Simulation summary

* alpha-BaCr$_2$O$_7$: HSE06 computed bandgap energy 4.07 eV
* C$_2$H$_{10}$Ga$_2$Ge$_4$N$_2$O$_{12}$ [#2]: r²SCAN+rVV10 conduction-band effective mass 0.58 m_0
* AgAl8 [I4/mmm]: r²SCAN nearest-neighbour Ag–Al distance 2.83 Å, shortest Al–Al distance 2.83 Å
* CsIn3Cl8 [P-3m1]: r²SCAN+rVV10 mean Bader effective charge Q$_B$ of Cs 0.89 e, mean Bader effective charge Q$_B$ of In 1.41 e, mean Bader effective charge Q$_B$ of Cl -0.64 e
* Ac5Nb2O12 [C2/m]: HSE06 highest Nb on-site moment magnitude within atom-centered spheres 0.21 μB
* L12 CrPd$_3$ [#221]: r²SCAN Cr 3d orbital occupancy per atom 4.8, normalized first moment of the occupied Cr 3d projected density of states about E$_F$ -1.87 eV, Pd 4d orbital occupancy per atom 9.3, normalized first moment of the occupied Pd 4d projected density of states about E$_F$ -2.82 eV
* NbSiTc [#189]: r²SCAN ρλ along the worst axis 21.1 ×10⁻¹⁶ Ω m²
* BaIn$_2$Ni [#63]: r²SCAN reflectivity at 450 nm 47 %, reflectivity at 550 nm 44 %, reflectivity at 633 nm 46 %, reflectivity at 650 nm 48 %